An O atom (bonded to 2 In, 1 Ga and 1 Zn; to 2 In and 1 Zn without the defect; 2.43 Å from the defect) at interstitial H (charge -1; as H on metal; nearest metals Zn at 1.7 Å, In at 2.0 Å, Zn at 2.1 Å, Ga at 2.7 Å and Ga at 3.4 Å) in amorphous InGaZnO4 quenched at 270 K/ps was studied in DFT-r2SCAN (remark: such values missed their lab check; a learned potential made the glass; usually not the lowest form at this charge), where its quadrupole coupling C_Q of ¹⁷O equals -0.97 MHz and its field-gradient asymmetry η equals 0.82.
An O atom (bonded to 1 Ga and 3 Zn; 2.94 Å from the defect) at interstitial H (charge -1; as H on metal; nearest metals Zn at 1.5 Å, Zn at 1.9 Å, Zn at 2.3 Å, In at 2.7 Å and Zn at 3.3 Å) in In-Ga-Zn oxide (amorphous, 2:1:2 metal atomic ratio) was studied in DFT-r2SCAN (remark: such values missed their lab check; a learned potential made the glass; usually not the lowest form at this charge; includes a lasting rearrangement of the glass), where its quadrupole coupling C_Q of ¹⁷O equals -2.72 MHz and its field-gradient asymmetry η equals 0.71.
An O atom (bonded to 1 In and 2 Ga; 3.35 Å from the defect) at an O vacancy (charge 0; the missing O was bonded to 2 Ga and 1 Zn; nearest metals Zn at 1.5 Å, Ga at 1.6 Å, Ga at 2.3 Å, Ga at 2.5 Å and Ga at 3.4 Å) in In-Ga-Zn oxide (amorphous, 2:1:1 metal atomic ratio) was studied in HSE06 on r2SCAN geometries (remark: such values missed their lab check; a learned potential made the glass), where its quadrupole coupling C_Q of ¹⁷O equals 4.07 MHz.
Within r2SCAN with semicore states, an O atom (bonded to 3 In and 1 Zn at 1.98 to 2.27 Å) in amorphous In-Ga-Zn oxide (In:Ga:Zn = 3:1:1) (defect-free, quenched sample 4) (remark: such values missed their lab check; a learned potential made the glass) is found to have a quadrupole coupling C_Q of ¹⁷O of 1.75 MHz.
Within HSE06 on r2SCAN geometries, an O atom (bonded to 4 In; 3.08 Å from the defect) at an O vacancy (charge 0; the missing O was bonded to 3 In; nearest metals In at 1.7 Å, In at 2.0 Å, In at 2.6 Å, In at 3.8 Å and In at 3.8 Å) in In2O3 in the amorphous phase (remark: such values missed their lab check; a learned potential made the glass; it may ionize in a larger cell) is found to have a quadrupole coupling C_Q of ¹⁷O of -1.90 MHz.
An O atom (bonded to 2 In and 1 Ga at 1.84 to 2.13 Å) in In-Ga-Zn oxide (amorphous, 4:2:3 metal atomic ratio) (quenched, defect-free, sample ID 1) was studied in DFT-r2SCAN (remark: such values missed their lab check; a learned potential made the glass), where its quadrupole coupling C_Q of ¹⁷O equals 4.68 MHz and its field-gradient asymmetry η equals 0.37.
An O atom (bonded to 3 In and 1 Zn; to 3 In without the defect; 3.86 Å from the defect) at interstitial H (charge -1; as a hydroxyl; nearest metals Zn at 2.4 Å, Zn at 2.4 Å, In at 2.7 Å, In at 2.7 Å and Ga at 2.7 Å) in In-Ga-Zn oxide (amorphous, 5:1:3 metal atomic ratio) was studied in DFT-r2SCAN (remark: such values missed their lab check; a learned potential made the glass; it may ionize in a larger cell; metals trap two of the electrons, and in HSE06 such forms are almost never as stable as charge +1), where its quadrupole coupling C_Q of ¹⁷O equals 2.21 MHz and its field-gradient asymmetry η equals 0.66.
Within LAK on r2SCAN geometries, an O atom (bonded to 2 In and 1 Ga at 1.91 to 2.10 Å) in In-Ga-Zn oxide (amorphous, 1:2:1 metal atomic ratio) (quenched, defect-free, sample ID 2) (remark: such values missed their lab check; a learned potential made the glass) is found to have a quadrupole coupling C_Q of ¹⁷O of 4.63 MHz.
Within HSE06 on r2SCAN geometries, an O atom (bonded to 4 Zn at 1.89 to 2.02 Å) in amorphous InZnO_x (In/Zn = 1/3) (quenched, defect-free, sample ID 3) (remark: such values missed their lab check; a learned potential made the glass) is found to have a quadrupole coupling C_Q of ¹⁷O of 2.01 MHz.
An O atom (neighbours Ga at 1.88 Å (which has 3 O), In at 2.12 Å (6 O), In at 2.17 Å (6 O); 3.1 Å from the defect) at an O vacancy (charge 0; the missing O was bonded to 1 In and 2 Ga; nearest metals Ga at 1.5 Å, Ga at 1.6 Å, In at 2.3 Å, In at 3.5 Å and Ga at 3.6 Å) in amorphous In-Ga oxide (In:Ga = 1:1) was studied in HSE06 on r2SCAN geometries (remark: such values missed their lab check; a learned potential made the glass; includes a lasting rearrangement of the glass), where its quadrupole coupling C_Q of ¹⁷O equals 5.30 MHz and its field-gradient asymmetry η equals 0.72.
An O atom (bonded to 3 In and 1 Zn; 3.68 Å from the defect) at interstitial H (charge -1; as H on metal; nearest metals Ga at 1.7 Å, Zn at 1.7 Å, In at 3.0 Å, Ga at 3.0 Å and In at 3.2 Å) in In-Ga-Zn oxide (amorphous, 2:2:1 metal atomic ratio) was studied in LAK on r2SCAN geometries (remark: such values missed their lab check; a learned potential made the glass; usually not the lowest form at this charge; includes a lasting rearrangement of the glass), where its quadrupole coupling C_Q of ¹⁷O equals -1.95 MHz.
Within LAK on r2SCAN geometries, an O atom (bonded to 1 In, 1 Ga and 1 Zn; 2.96 Å from the defect) at an O vacancy holding one H (charge -1; as H on metal; the missing O was bonded to 2 Ga and 1 Zn; nearest metals Ga at 1.6 Å, Zn at 2.0 Å, In at 3.0 Å, Zn at 3.2 Å and Zn at 3.4 Å) in In-Ga-Zn oxide (amorphous, 1:1:2 metal atomic ratio) (remark: such values missed their lab check; a learned potential made the glass; it may ionize in a larger cell; metals trap two of the electrons, and in HSE06 such forms are almost never as stable as charge +1; includes a lasting rearrangement of the glass) is found to have a quadrupole coupling C_Q of ¹⁷O of 4.60 MHz.